{"formula": "ScCr(BO3)2", "sg": "R-3", "xc": "r2SCAN+U", "Cr atomic magnetic moment μ(Cr) [μ_B]": 2.48}
{"formula": "La2Ni4SnGe3", "sg": "P-4m2", "xc": "DFT-r2SCAN", "number of electrons in occupied 5s states per Sn atom": 1.3, "occupied Sn 5s band centre relative to EF [eV]": -7.88, "number of electrons in occupied 5p states per Sn atom": 2.8, "occupied Sn 5p band centre relative to EF [eV]": -3.49, "number of electrons in occupied 4s states per Ge atom": 1.4, "occupied Ge 4s band centre relative to EF [eV]": -8.86}